rev-vdW-DF2 run on Zr(MeCp)2 adsorbed on Al-terminated D023-ZrAl3(110) finished: shortest Zr–Al bond length between adsorbate and surface = 2.85 Å, shortest C–Al bond length between adsorbate and surface = 2.27 Å, max. C-C bond length (adsorbate) = 1.50 Å, longest intra-adsorbate Zr-C bond length = 2.89 Å